Compound & Space group & System & Functional & Result \\
\hline
Co$_3$Cu(100) slab & No. 139 & film thickness 3.5 Å & GGA-PBEsol & surface formation energy 2.44 J/m² \\
GeSiO4 & P21 & - & PBE0@PBE & computed largest energy gap near the Fermi level 6.654 eV; computed HOMO-LUMO gap 6.654 eV \\
TiSn4S10 & C2/m & - & PBE+D3(BJ) & mean atomic volume 21.7 Å^3/atom \\
Fe2GeO4 & Fd-3m & - & GGA-PBE & magnetization M 1.14 μ_B/atom \\
HfTiVN$_3$ & No. 156 & - & GGA-PBEsol & electronic density of states near the Fermi level (within about 0.4 eV) 0.503 states/eV per atom \\
Fe$_2$CoNi(110) slab & No. 47 & film thickness 8.2 Å & GGA-PBE & magnetization M 1.93 μ_B/atom \\
ordered Hf$_{0.5}$Zr$_{0.5}$NCl & No. 160 & nanosheet, 2-layer & PBE+D3(BJ) & computed electronic band gap 2.00 eV \\
ordered W$_{0.5}$Mo$_{0.5}$SSe & No. 8 & nanosheet, number of layers: 1 & PBE+D3(BJ) & CBM depth below vacuum 3.70 eV \\